Formula; Symmetry; Functional; Heat of formation [eV/atom]
SnTe2S6; #162; DFT (PBE); -0.07